Computed values

At the DFT-PBEsol level, GaY2BP4 in Pm (constrained to the GaIn2BP4 lattice) (remark: doubtful: this method may have relaxed the cell to another structure than the given one) shows a lowest Γ-point phonon frequency excluding acoustic modes (imaginary reported as negative) of 43.53 cm^-1.